PBE gives tetragonal TiTaRu₂ (space group P4/mmm) an a-axis lattice constant of 3.111 Å and a length of lattice vector c of 6.308 Å. As measured, LiCl (Fm-3m) has a = 5.13 Å (rock-salt (B1), 298 K) and a density of 2.068 g/cm³ (rock-salt, 298 K). PBE gives rock-salt LiCl (space group Fm-3m) an a-axis lattice constant of 5.145 Å, a mass per unit volume of 2.068 g cm⁻³, a mean distance to the closest neighbouring atom of 2.572 Å and an average distance between Cl and its 6 nearest neighbours of 2.572 Å. PBE predicts that a Cu substitutional on Zn (site 1 of 2) in orthorhombic MgZn₃O₄ (space group Amm2) (1 out of 12) has an a-axis lattice constant of 3.284 Å, a unit-cell parameter b of 6.566 Å, a length of lattice vector c of 9.131 Å, a ⟨d_NN⟩ (dopant site, 4-fold coordination) of 2.010 Å and a relative change in volume per atom of -0.181 %. PBE predicts that tetragonal B₂S₂Te (space group I4₁md) has an a-axis lattice constant of 6.252 Å and a length of lattice vector c of 8.735 Å. r2SCAN gives trigonal Ga₂AlAsSb₂ (space group P3m1) an a-axis lattice constant of 4.249 Å, a length of lattice vector c of 10.38 Å, a mass per unit volume of 4.961 g cm⁻³, a mean distance to the closest neighbouring atom of 2.560 Å and a closest atom–atom distance of 2.460 Å. PBE predicts that O substituting for F (site 1 of 3) in Na3Ag2F5 (space group Immm) (20% O) has an a-axis lattice constant of 3.426 Å, a unit-cell parameter b of 4.500 Å, a length of lattice vector c of 17.86 Å, a ⟨d_NN⟩ (dopant site, 6-fold coordination) of 2.367 Å and a relative change in volume per atom of -3.587 %. When CaCuO2 (P4/mmm) is measured, a = 3.85, c = 3.16 Å (tetragonal). LDA gives tetragonal CaCuO₂ (space group P4/mmm) an a-axis lattice constant of 3.781 Å and a length of lattice vector c of 3.102 Å. r2SCAN predicts that rock-salt AlAs (space group Fm-3m) has an a-axis lattice constant of 5.260 Å. PBEsol predicts that Sc substituting for Ti in TiSiC2 (space group P63mc) (1 in 8) has an a-axis lattice constant of 3.179 Å, a length of lattice vector c of 10.72 Å, a ⟨d_NN⟩ (dopant site, 4-fold coordination) of 2.137 Å and a relative change in volume per atom of 1.287 %. PBEsol gives rhombohedral Ge₂Si₃C₃Sn₂ (space group R3m) an a-axis lattice constant of 3.588 Å and a length of lattice vector c of 44.81 Å. PBE gives orthorhombic W₃MoSi₈ (space group Cmmm) an a-axis lattice constant of 4.565 Å, a unit-cell parameter b of 7.877 Å, a length of lattice vector c of 9.135 Å, a mass per unit volume of 8.818 g cm⁻³, a mean distance to the closest neighbouring atom of 2.612 Å and a closest atom–atom distance of 2.604 Å. PBE predicts that CuAu-ordered GaAlAs₂ (space group P-4m2) has an a-axis lattice constant of 4.069 Å and a length of lattice vector c of 5.747 Å.